Computed values

We ran MACE-MPA-0+D3(BJ) (machine-learned potential) on Ga2AlP2Sb (Cm, No. 8) and found that its lowest zone-centre optic mode frequency (negative when imaginary) is 76.01 cm⁻¹. When TaNi7As2 (I4/mmm) is calculated with DFT (PBEsol), the lowest zone-centre optic mode frequency (negative when imaginary) is 91.15 cm⁻¹. We ran DFT (PBEsol) on Sr2Au2PAs (P-6m2, No. 187) and found that its lowest zone-centre optic mode frequency (negative when imaginary) is 55.98 cm⁻¹. We ran PET-MAD-S 1.6 (machine-learned potential) on ScZr8 (P6/mmm) and found that its lowest zone-centre optic mode frequency (negative when imaginary) is 95.98 cm⁻¹. When Ta11W (Cmmm, No. 65) is calculated with PET-OMat-S (machine-learned potential), the lowest zone-centre optic mode frequency (negative when imaginary) is 76.48 cm⁻¹. We ran MACE-MPA-0 (machine-learned potential) on W4Cr5 (I4/mmm) and found that its lowest zone-centre optic mode frequency (negative when imaginary) is 100.5 cm⁻¹. When PdAu3Al (C2/m, No. 12) is calculated with EAM (force field), the lowest zone-centre optic mode frequency (negative when imaginary) is 35.63 cm⁻¹. We ran PET-OMAD-S (machine-learned potential) on Pb2AuI7 (P-1, No. 2) and found that its lowest zone-centre optic mode frequency (negative when imaginary) is 25.12 cm⁻¹. When BaZn2AlGe (I4mm, No. 107) is calculated with DFT (PBEsol), the lowest zone-centre optic mode frequency (negative when imaginary) is 65.94 cm⁻¹. When Mg4Au3Cu (R-3m, No. 166) is calculated with DFT (PBEsol), the lowest zone-centre optic mode frequency (negative when imaginary) is 49.72 cm⁻¹. When CoNi2Al4 (R-3m) is calculated with DFT (PBEsol), the lowest zone-centre optic mode frequency (negative when imaginary) is 151.5 cm⁻¹. When In6HgTe4 (P-1, No. 2) is calculated with DFT (PBEsol), the lowest zone-centre optic mode frequency (negative when imaginary) is 15.14 cm⁻¹. When Pd7InSb2 (I4/mmm, No. 139) is calculated with DFT (PBEsol), the lowest zone-centre optic mode frequency (negative when imaginary) is 67.92 cm⁻¹. We ran EAM (force field) on Zr2CoNi (P21/m, No. 11) (remark: doubtful: it relaxed to a cell whose proportions differ from the given one's by over 8%) and found that its lowest zone-centre optic mode frequency (negative when imaginary) is 43.94 cm⁻¹. When BaCo6As4 (I4/mmm, No. 139) is calculated with r2SCAN meta-GGA, the lowest zone-centre optic mode frequency (negative when imaginary) is 75.48 cm⁻¹. When NaBH3 (P-1, No. 2) is calculated with PET-OMAD-S (machine-learned potential), the lowest zone-centre optic mode frequency (negative when imaginary) is 111.6 cm⁻¹.